Computed values

When conduction electrons in Sr2SnF8 (C2/m) is calculated with HSE06+SOC, the maximum power factor divided by relaxation time at 300 K is 3.5 ×10¹⁰ W/(m K² s), the maximum power factor divided by relaxation time at 600 K is 9.5 ×10¹⁰ W/(m K² s) and the maximum power factor divided by relaxation time at 900 K is 16 ×10¹⁰ W/(m K² s).
We ran r2SCAN+SOC on p-type transport in Y2ScAlO6 (P21/c) and found that its maximum power factor divided by relaxation time at 300 K is 12 ×10¹⁰ W/(m K² s), its maximum power factor divided by relaxation time at 600 K is 23 ×10¹⁰ W/(m K² s) and its maximum power factor divided by relaxation time at 900 K is 27 ×10¹⁰ W/(m K² s).
We ran HSE06+SOC on p-type transport in InTiF5 (Immm) and found that its maximum power factor divided by relaxation time at 300 K is 10 ×10¹⁰ W/(m K² s), its maximum power factor divided by relaxation time at 600 K is 23 ×10¹⁰ W/(m K² s) and its maximum power factor divided by relaxation time at 900 K is 31 ×10¹⁰ W/(m K² s).
We ran r2SCAN+SOC on holes in ZnGeO3 (Pnma) and found that its maximum power factor divided by relaxation time at 300 K is 19 ×10¹⁰ W/(m K² s), its maximum power factor divided by relaxation time at 600 K is 31 ×10¹⁰ W/(m K² s) and its maximum power factor divided by relaxation time at 900 K is 33 ×10¹⁰ W/(m K² s).
When electrons in SrSnO3 (Imma) is calculated with HSE06+SOC, the maximum power factor divided by relaxation time at 300 K is 2.3 ×10¹⁰ W/(m K² s), the maximum power factor divided by relaxation time at 600 K is 6.6 ×10¹⁰ W/(m K² s) and the maximum power factor divided by relaxation time at 900 K is 12 ×10¹⁰ W/(m K² s).
When p-type transport in Sm2O2(CN2) (P-3m1) is calculated with HSE, the maximum power factor divided by relaxation time at 300 K is 19 ×10¹⁰ W/(m K² s), the maximum power factor divided by relaxation time at 600 K is 40 ×10¹⁰ W/(m K² s) and the maximum power factor divided by relaxation time at 900 K is 54 ×10¹⁰ W/(m K² s).
When p-type transport in ordered Hf0.5Zr0.5O2 (P21) is calculated with r2SCAN+SOC, the maximum power factor divided by relaxation time at 300 K is 14 ×10¹⁰ W/(m K² s), the maximum power factor divided by relaxation time at 600 K is 34 ×10¹⁰ W/(m K² s) and the maximum power factor divided by relaxation time at 900 K is 45 ×10¹⁰ W/(m K² s).
We ran HSE06+SOC on p-type transport in Ru2ZrSi (Fm-3m) and found that its maximum power factor divided by relaxation time at 300 K is 4.2 ×10¹⁰ W/(m K² s), its maximum power factor divided by relaxation time at 600 K is 13 ×10¹⁰ W/(m K² s) and its maximum power factor divided by relaxation time at 900 K is 26 ×10¹⁰ W/(m K² s).